When CdMg$_5$O$_6$ (Amm2) (on the lattice of Mg5ZnO6) is calculated with HSE06, the calculated min. direct gap is 4.265 eV.
We ran r2SCAN on TiVPd2Si4 (P4/mmm) and found that its mean atomic volume is 14 Å^3/atom.
When K$_2$O$_4$PbZn (P2/m) (on the lattice of K2CdPbO4) is calculated with HSE06, the calculated min. direct gap is 2.348 eV.
We ran r²SCAN+D3(BJ) on S$_2$Se$_2$TiW (P3m1) and found that its formation enthalpy is -1.0 eV per atom.
When GaLiPtZr (F$\bar{4}$3m) (+3% biaxial strain in the (001) plane) is calculated with PBEsol, the total energy per atom referenced to zero strain is 14.41 meV/atom and the average in-plane stress (tensile positive) is 5.038 GPa.
When Hf2ZrS6 (Cm) is calculated with r2SCAN, the static ε$_r$ is 32.
When TiTaNbRh (F-43m) is calculated with r2SCAN, the mass per unit volume is 10.94 g/cc, the ⟨d$_{NN}$⟩ is 2.756 Å, the unit-cell parameter a is 6.365 Å and the mean bond length between the Nb site and its 8 nearest neighbours is 2.756 Å.
When AlCo$_2$IrPt$_2$ (P4mm) (on the lattice of Co2Pt2NiAl) is calculated with r2SCAN, the lowest zone-center optical phonon frequency (negative if imaginary) is 81.42 cm-1.